Simulation summary

formula  case  theory  remark  ΔE_rxn (species adsorbed separately) [eV]
reaction Ru(tmm)(CO)* → Ru(tmm)* + CO* on Ru(0001)  tmm: trimethylenemethane  RPBE//rev-vdW-DF2  this method puts whole depositions too far uphill  0.16
the reaction CH* → C* + H* on Mo(110) precovered with 10.7 O per nm²  1.12 nm² cell  RPBE//rev-vdW-DF2  not checked against measurements; the layer rearranges into a lower form than its reference; the layer has a lower arrangement that the search missed  0.08